{"compound": "bulk crystalline CuCl2", "space_group": "C2/m", "system": "etch reaction CuCl2(s) + HI(g) → CuClI(g) + HCl(g)", "method": "HSE06-D3(BJ)//r²SCAN+rVV10", "remark": "only r2SCAN+rVV10 has a lab check's verdict", "ΔE_rxn per atom removed (overall reaction) [eV]": 1.70}
{"compound": "a shorted capacitor of tetragonal (P4mm) BaTiO3 (001) between Co-ended CoAl(001) electrodes", "system": "16 cation planes thick, ending in TiO2 below and BaO above, CsCl-type CoAl strained to fit the film, abrupt single-domain model", "method": "PBEsol on r²SCAN+rVV10 geometries", "remark": "not checked against measurements", "ΔE (P_up state minus P_down state) [J m-2]": 0.05}
{"compound": "NH3(ads) → NH2(ads) + H(ads) on Ru(10-15) at an O precoverage of 8.9 nm⁻²", "system": "cell cross-section 1.35 nm^2", "method": "rev-vdW-DF2", "remark": "this method missed its lab check on clean surfaces' barriers; the barrier may be too high, as the path starts above the reactants' lowest state; the layer rearranges into a higher form than its reference, and a lower one may exist; the search may have missed a lower arrangement of the layer; any barrier to entering the layer is left out", "apparent activation energy relative to the gas-phase reactant [eV]": 0.13}
{"compound": "Hf(NEtMe)4 adsorbed on bare W(110)", "system": "not dissociated, surface concentration 0.67E14 cm-2", "method": "vdW-DF2", "remark": "the same calculation in r2SCAN+rVV10 missed its lab check", "binding energy to the surface (negative if bound) [eV]": -1.68}